Calculated properties

We ran HSE06+D3(BJ)//r²SCAN+rVV10 on an individual gallium atom adsorbed on Si(111) whose outermost atoms are each terminated by one chlorine atom (remark: the same calculation in r2SCAN+rVV10 missed its lab check on metal adatoms; the program warned about an electronic state; may depend on the cell and k-mesh) and found that its adsorption energy from the free atom (negative if bound) is -1.564 eV. When H diffusion into the Si-terminated ZrSi2(021) surface (axes c < a < b, 1.6 H atoms/nm², from its most stable site on the surface to that up to 2.58 Å deep, no tunneling) is calculated with r²SCAN+rVV10 + harmonic transition-state theory on rescaled rev-vdW-DF2 geometries and vibrations (remark: not checked against measurements), the log10 of the rate constant in s⁻¹ (200 °C) is 3.0, the log10 of the rate constant in s⁻¹ (300 °C) is 4.7 and the log10 of the rate constant in s⁻¹ (400 °C) is 5.9. We ran LAK with a full core hole on r²SCAN geometries on the mean spectrum of 8 random O atoms in In-Zn-O in the amorphous phase (In:Zn at. ratio 5:1) (non-defective cell, melt-quench realization 6, spectrum broadened by 1 eV, photon energies calibrated using the experimental ZnO peak) (remark: not checked against measurements; a learned potential made the glass) and found that its peak cross-section of the O K-edge absorption (1st of 2 peaks) is 1.01 Mb and its peak cross-section of the O K-edge absorption (2nd of 2 peaks) is 0.68 Mb. When rock-salt BaO with 1 Ca for Ba in 16 formula units (stress-free, space group R3m, pseudocubic axes a ≤ b ≤ c) is calculated with r²SCAN+rVV10 (remark: not checked against measurements; includes local shifts around the defects), the mean polar displacement of Ba along a is 0.024 Å, the mean polar displacement of Ba along b is 0.024 Å and the mean polar displacement of Ba along c is 0.024 Å. When the gas-phase ion-pair formation e⁻ + Sc(allyl)3 → Sc(allyl)2⁺ + allyl⁻ + e⁻ is calculated with r²SCAN-D4//ωB97X-D3(BJ) (remark: not checked against measurements), the thermochemical threshold energy at 0 K is 7.76 eV. When one impact of a neutral 25 eV He atom on pristine W(100) (normally incident, aimed 1.86 Å from one top-layer W atom and 1.91 Å from another, substrate temperature 0 K, depths relative to the highest substrate atom, negative above it) is calculated with r²SCAN molecular dynamics (remark: one trajectory, not a mean), the distance from the projectile to its nearest atom (at 12.3 fs) is 1.20 Å, the distance from the projectile to its nearest atom (at 14.8 fs) is 1.49 Å, the distance from the projectile to its nearest atom (at 38.7 fs) is 1.04 Å, the distance from the projectile to its nearest atom (at 49.2 fs) is 1.24 Å, the distance from the projectile to its nearest atom (at 91.6 fs) is 1.37 Å and the distance from the projectile to its nearest atom (at 149.1 fs) is 1.42 Å. When an O atom (neighbours Ga at 1.94 Å (which has 5 O), Zn at 2.02 Å (4 O), Ga at 2.03 Å (4 O), In at 2.31 Å (4 O); 1.83 Å from the defect) at an O vacancy with one H 3.8 Å away (charge 0; as H on metal; the missing O was bonded to 1 In and 2 Ga; the metals nearest to the vacant site are In at 1.5 Å, Ga at 1.8 Å, Zn at 2.3 Å, Ga at 2.8 Å and Zn at 3.7 Å) in amorphous indium gallium zinc oxide with an atomic ratio of In:Ga:Zn = 1:2:1 is calculated with LAK on r²SCAN geometries (remark: not checked against measurements; a learned potential made the glass; this form is never the stable one in HSE06), the isotropic ¹⁷O hyperfine coupling is -45.6 MHz, the principal ¹⁷O hyperfine value (smallest in size) is -32.9 MHz, the principal ¹⁷O hyperfine value (middle in size) is -33.1 MHz and the principal ¹⁷O hyperfine value (largest in size) is -70.9 MHz. When the indium–gallium complex (In_Sn–Ga_Sn) in cassiterite (stannic oxide) (charge -1, spin 1/2, about Cs symmetry, nucleus: Ga with 6 O at 1.91 to 2.13 Å, part of the defect, 2.13 Å from the atom with the most spin) is calculated with HSE06, the quadrupole coupling eQVzz/h of ⁶⁹Ga is -8.93 MHz, the field-gradient asymmetry η is 0.58, the net spin on the atom (in its Voronoi cell) is -0.007 electrons, the net s spin on the atom (in its PAW sphere) is -0.002 electrons, the net p spin on the atom (in its PAW sphere) is -0.005 electrons and the net d spin on the atom (in its PAW sphere) is -0.001 electrons. We ran optB88-vdW on rev-vdW-DF2 geometries on an ordered monolayer of the phosphonic acid C7H9O3P (R-PO(OH)2 → RPO3H* + H*, R = benzyl, H* on a surface anion) on bare monoclinic HfO2(001) (remark: this kind of calculation missed its lab check; at one density or more, includes a rearrangement of the surface; at one density or more, protons moved, so the layer isn't quite the equation's product) and found that its packing density with the lowest energy per molecule (out of 2.53 and 3.79) is 2.53 molecules/nm². We ran r²SCAN-D4//ωB97X-D3(BJ) on the reactant complex of the gas-phase ligand exchange RhHCl2 + AlH3 → RhH2Cl + AlH2Cl (triplet) (remark: not checked against measurements) and found that its enthalpy at 298 K relative to the separated reactants is -115.1 kJ/mol. We ran r²SCAN+rVV10 on an adsorbed Co5 cluster on an α-cristobalite SiO2(101) slab with areal densities of 2.4 nm⁻² for OSi(CH3)3 and 2.4 nm⁻² for OH (minimum-energy piled-up or vertical arrangement) (remark: may include a change of the surface itself; an atom lies within the surface) and found that its shortest Co-Co distance within the cluster is 2.25 Å, its shortest distance to a surface H atom is 1.86 Å, its net Bader charge on the cluster is 0.23 e, its net Hirshfeld spin moment on the cluster is 10.8 μB and its adhesion energy against the free cluster frozen in this shape (positive if bound) is 1.87 eV. We ran CCSD(T)//ωB97X-D3(BJ) on the gas-phase dissociative ionization e⁻ + MgCp(SiH3) → MgCp⁺ + SiH3 + 2 e⁻ (remark: not checked against measurements) and found that its thermochemical threshold energy at 0 K is 9.22 eV. When Si-terminated C49-TiSi2(021) with one Ti atom 4.5 Å below the surface replaced by Ru (axes labelled so that a < c < b) is calculated with rev-vdW-DF2 (remark: this method missed its lab check on pure metals; the real surface would probably be partly covered by its own adatoms), the substitution energy (Ru taken from solid Ru, Ti returned to solid Ti) is 1.79 eV. When a 5-atom Sn cluster on monolayer MoSe2 (unreacted with the surface) is calculated with r²SCAN+rVV10 (remark: this method missed its lab check), the energy of the heaped or upright form less the flat-lying form is -0.79 eV. We ran HSE06 on a near-interface V_O at the 4H-SiC(0001)/Al2O3 interface (0.8 Å into the a-Al2O3 from interface 1, (0001) Si face of 4H-SiC in contact with Al2O3) (remark: one site in one model; one charge is only metastable; the glass itself may hold the carrier; includes a wider rearrangement of the stack; this method missed its lab check) and found that its transition level above valence band of 4H-SiC (0/-2) is 3.56 eV. We ran HSE06 on Al on Si's site near the interface of SiO2 on Si0.75Ge0.25(001) strained to Si (at a depth of 1.3 Å in amorphous SiO2 from interface 1, 4-fold coordinated by O) (remark: one site in one model) and found that its net spin moment (charge state -1) is 0.00 μB, its length of the Al atom's shortest bond, to O (charge state -1) is 1.725 Å and its intrinsic atomic orbital (IAO) charge of the Al atom (charge state -1) is 1.38 e. We ran r²SCAN+rVV10//rev-vdW-DF2 on CH2CCC* → CH2C* + C2* on Co/Si-terminated CoSi2(110) (remark: the same calculation in rev-vdW-DF2 missed its lab check; the barrier may be too low, as DFT didn't follow the whole path) and found that its activation barrier from the adsorbed reactant is 1.70 eV. When transport of a substitutional Sn atom with an accompanying vacancy on the Al sublattice along the Σ3 (111)[1-10] symmetric tilt grain boundary of CsCl-prototype IrAl is calculated with GGA-PBEsol (remark: not checked against measurements), the segregation energy from the same defect in bulk IrAl (negative if bound) is -0.37 eV. We ran PBE0-D3(BJ)//ωB97X-D3(BJ) on the product complex of the gas-phase protolysis InCp + HBr → InBr + CpH (calculated as a singlet) (remark: not checked against measurements) and found that its enthalpy at 298 K relative to the separated reactants is -78.9 kJ/mol. We ran HSE06 on iron in an interstitial position in Al3InP4 (P-43m) (ordered phase of the alloy) (remark: a lower state may be missing; this method missed its lab check on levels) and found that its zero phonon line (electron capture at charge +2) is 1.57 eV, its relaxation energy (electron capture at charge +2) is 0.14 eV, its mean phonon energy (electron capture at charge +2) is 41 meV, its lower bound on the Huang Rhys factor (electron capture at charge +2) is 3.5, its classical barrier to nonradiative capture (electron capture at charge +2) is 3.61 eV and its emission peak if radiative (electron capture at charge +2) is 1.43 eV. When an O atom (bonded to 1 In, 1 Ga and 2 Zn; 2.81 Å from the defect) at an O vacancy (charge +2; the missing O was bonded to 1 Ga and 2 Zn; nearest metals Zn at 2.2 Å, Ga at 2.7 Å, Zn at 2.8 Å, Zn at 3.0 Å and Ga at 3.5 Å) in amorphous InGaZnO4 quenched at 3 K/ps is calculated with LAK on r²SCAN geometries (remark: such values missed their lab check; a learned potential made the glass; includes a lasting rearrangement of the glass), the quadrupole coupling C_Q of ¹⁷O is 3.84 MHz. We ran HSE06 on a V_N–2H complex near the Al2O3/GaN(0001) interface (in the GaN, 6.2 Å away from interface 2 with Al2O3, nitrogen face (000-1)) (remark: one site in one model; this method missed its lab check) and found that its isotropic Ga-69 hyperfine coupling of the atom with the most spin (charge state +2) is 1781.8 MHz. When the gas-phase WOF4 + Al(CH3)2Cl ligand-exchange product complex before dissociation into WOClF3 and Al(CH3)2F (calculated as a singlet) is calculated with PW6B95-D3(BJ)//ωB97X-D3(BJ) (ωB97X-V for some structures) (remark: not checked against measurements), the enthalpy at 298 K relative to the separated reactants is -123.8 kJ/mol. When the ligand redistribution GaH(C2H5)2(g) + SiH4(g) → GaH2(C2H5)(g) + SiH3CH2CH3(g) is calculated with ωB97X-D3(BJ), the reaction entropy at 298 K and 1 bar is 24.2 J/(mol K) and the zero-point contribution to the reaction enthalpy is 1.7 kJ/mol.